DFT results

PBEsol run on β-trisilicon tetranitride, substitutional platinum on the silicon site (PtSi), relaxed off-site Pt configuration, -4 charge state finished: shortest Pt–N distance among the neighbors of Pt and of its initial site = 2.04 Å, longitudinal spring constant between platinum and its nearest nitrogen atom among the neighbors of its relaxed and initial positions = 15.3 eV/Å², d(Pt–N) for the 2nd closest N neighboring Pt or its starting site = 2.05 Å, Pt–N stretching force constant for the 2nd nearest N atom among the neighbors of Pt and of its initial site = 11.4 eV/Å², d(Pt–N) for the 3rd closest N neighboring Pt or its starting site = 2.26 Å, radial force constant for the 3rd shortest Pt–N contact (counting N atoms neighbouring Pt or its unrelaxed site) = 4.1 eV/Å²